1. Pu4Sn3O4 (plutonium tin oxide) in I4/mmm, tetragonal: r2SCAN mean atomic volume 20.8 Å³ per atom
2. ordered Ba0.5Ca0.5Al in Cmcm, orthorhombic: r2SCAN mean atomic volume 37.4 Å³ per atom
3. copper(II) fluorosulfate (CuS2O6F2) in P-1, triclinic: r2SCAN+U+rVV10 mean atomic volume 12.7 Å³ per atom
4. TiNb5C6 in C2/m: r2SCAN mean atomic volume 11.1 Å³ per atom
5. BaCaCoO4 in P21/m: r2SCAN+U mean atomic volume 15.9 Å³ per atom
6. C22H30FeO4 in P-1, triclinic: r2SCAN+rVV10 mean atomic volume 8.4 Å³ per atom
7. F9Fe10O11 in Pm, monoclinic: r2SCAN+U mean atomic volume 10.9 Å³ per atom
8. intermetallic YCo3 in R-3m, rhombohedral: r2SCAN mean atomic volume 16.7 Å³ per atom